Calculated properties

| Compound | Symmetry | Case | Functional | Remark | Result |
|---|---|---|---|---|---|
| zinc-blende GeSi | F-43m | Cd on Si's site, ordered model, charge -2, no free-carrier scattering, 1e20 defects/cm³ | PBEsol (partly with r2SCAN force constants) + T-matrix and Boltzmann transport | the same calculation in r2SCAN missed its lab check on dopants that give free carriers; the real, disordered material conducts heat much less well | average phonon-defect scattering rate at 0.5 THz due to the mass difference only 0.017 ns⁻¹; average phonon-defect scattering rate at 1 THz due to the mass difference only 0.34 ns⁻¹; average phonon-defect scattering rate at 1.5 THz due to the mass difference only 3.0 ns⁻¹; average phonon-defect scattering rate at 2 THz due to the mass difference only 37 ns⁻¹; average phonon-defect scattering rate at 3 THz due to the mass difference only 28 ns⁻¹; average phonon-defect scattering rate at 4 THz due to the mass difference only 21 ns⁻¹ |
| wurtzite InN | P63mc | V on In's site, charge +2, no free-carrier scattering, 1e20 defects/cm³ | r2SCAN + T-matrix and Boltzmann transport | this method missed its lab check on dopants that give free carriers; the change in the bonds probably reaches beyond the atoms calculated | average phonon-defect scattering rate at 0.5 THz due to the mass difference only 0.0061 ns⁻¹; average phonon-defect scattering rate at 1 THz due to the mass difference only 0.095 ns⁻¹; average phonon-defect scattering rate at 1.5 THz due to the mass difference only 0.46 ns⁻¹; average phonon-defect scattering rate at 2 THz due to the mass difference only 1.5 ns⁻¹; average phonon-defect scattering rate at 3 THz due to the mass difference only 14 ns⁻¹; average phonon-defect scattering rate at 4 THz due to the mass difference only 36 ns⁻¹ |
| AlSb | F-43m | W on Al's site, charge +1, 2 unpaired electrons, no free-carrier scattering, 1e20 defects/cm³ | r2SCAN + T-matrix and Boltzmann transport | this method missed its lab check on dopants that give free carriers; leaves out scattering by the defect's spin or reorientation | average phonon-defect scattering rate at 0.5 THz due to the mass difference only 0.13 ns⁻¹; average phonon-defect scattering rate at 1 THz due to the mass difference only 4.6 ns⁻¹; average phonon-defect scattering rate at 1.5 THz due to the mass difference only 100 ns⁻¹; average phonon-defect scattering rate at 2 THz due to the mass difference only 44 ns⁻¹; average phonon-defect scattering rate at 3 THz due to the mass difference only 26 ns⁻¹ |
| ZnO | - | manganese substitutional on zinc (MnZn), neutral, 5 unpaired electrons, 1e20 defects/cm³ | PBEsol (partly with r2SCAN force constants) + T-matrix and Boltzmann transport | the same calculation in r2SCAN missed its lab check; leaves out scattering by the defect's spin or reorientation | average phonon-defect scattering rate at 1.5 THz due to the mass difference only 0.026 ns⁻¹; average phonon-defect scattering rate at 2 THz due to the mass difference only 0.094 ns⁻¹; average phonon-defect scattering rate at 3 THz due to the mass difference only 1.3 ns⁻¹; average phonon-defect scattering rate at 4 THz due to the mass difference only 2.4 ns⁻¹ |
| α-Al2O3 | R-3c | iron substitutional on aluminum (FeAl), charge +1, 2 unpaired electrons, no free-carrier scattering, 1e20 defects/cm³ | HSE06 (partly with r2SCAN force constants) + T-matrix and Boltzmann transport | the same calculation in r2SCAN missed its lab check on dopants that give free carriers; leaves out scattering by the defect's spin or reorientation; the change in the bonds probably reaches beyond the atoms calculated | average phonon-defect scattering rate at 2 THz due to the mass difference only 0.093 ns⁻¹; average phonon-defect scattering rate at 3 THz due to the mass difference only 0.58 ns⁻¹; average phonon-defect scattering rate at 4 THz due to the mass difference only 2.5 ns⁻¹; average phonon-defect scattering rate at 6 THz due to the mass difference only 43 ns⁻¹; average phonon-defect scattering rate at 8 THz due to the mass difference only 71 ns⁻¹; average phonon-defect scattering rate at 12 THz due to the mass difference only 32 ns⁻¹ |